{"formula": "AlGaAs (Al content 81.25%)/GaAsP (P content 18.75%), (001) orientation, at the in-plane lattice constant of GaAs", "xc": "HSE06+SOC", "conduction band offset of the second layer with respect to the first layer [eV]": -0.091, "valence band offset of the first layer with respect to the second layer [eV]": -0.416, "calculated energy gap of the first layer [eV]": 1.967, "calculated energy gap of the second layer [eV]": 1.459}
{"formula": "P-4m2 AlInAs2(100) [zincblende (110)] on P4mm PbTiO3(100)", "xc": "r2SCAN+rVV10", "work of separation W_sep [J m⁻²]": 0.91, "minimum atom–atom distance between film and substrate [Å]": 1.83, "interface dipole potential [eV]": 1.17}
{"formula": "TiPtSn(110) (F-43m) covered by GaO2H(100) (Pnma)", "xc": "r2SCAN+rVV10 with HSE06 band edges", "valence band offset of the film with respect to the substrate [eV]": -4.32, "conduction band offset of the film with respect to the substrate [eV]": 0.00}
{"formula": "TiSi2 on Ga2AsP(001)", "xc": "r2SCAN with HSE06 band edges", "remark": "this method failed a lab check: a barrier's change between two contacts on one III–V crystal; this method failed a lab check: a barrier's change between two nitrides or other such compounds on Si or Ge", "n-type SBH [eV]": 0.98, "p-type SBH [eV]": 0.83}
{"formula": "CdP2(010) (Pna2_1) covered by SiO2(10-10) (P3_221)", "xc": "r2SCAN+rVV10 with HSE06 band edges", "valence band offset of the film with respect to the substrate [eV]": -3.68, "conduction band offset of the film with respect to the substrate [eV]": 2.07}
{"formula": "InSb(100) (F-43m) covered by Cu3PSe4(110) (Pmn2_1)", "xc": "r2SCAN+rVV10 with HSE06 band edges", "valence band offset of the film with respect to the substrate [eV]": -0.65, "conduction band offset of the film with respect to the substrate [eV]": 0.34}
{"formula": "AgI(110) (F-43m) covered by CuInTe2(110) (I-42d)", "xc": "HSE06 hybrid DFT", "remark": "not checked against measurements", "valence band offset of the film with respect to the substrate [eV]": 0.87, "conduction band offset of the film with respect to the substrate [eV]": -0.57}
{"formula": "CdPSe3/PtTeSe bilayer", "xc": "HSE06 with r2SCAN's spin-orbit shift", "calculated energy gap of the bottom layer [eV]": 1.131, "calculated energy gap of the top layer [eV]": 2.368}